Simulation summary

When Pt9Mn2Hf [#164] is calculated with DFT-r2SCAN, the lowest optical phonon at the zone centre (negative if imaginary) is 78.76 cm⁻¹.

We ran PET-OMat-S (machine-learned potential) on Co2IrGeSi2 [#99] (remark: without LO-TO splitting) and found that its top optical phonon is 376 cm-1.

We ran DFT-PBEsol on ordered GaMo0.5W0.5O4F [#115] (under uniaxial strain of +1.6% in the [100] direction, other dimensions fixed) and found that its lowest optical phonon at the zone centre (negative if imaginary) is -31.75 cm⁻¹.

We ran DFT-r2SCAN on ordered Cd0.2Zn0.8Se0.8Te0.2 [#8] and found that its lowest optical phonon at the zone centre (negative if imaginary) is 46.42 cm⁻¹, its mean electronic relative permittivity is 6.787 and its long-wavelength refractive index (mean over directions) is 2.605.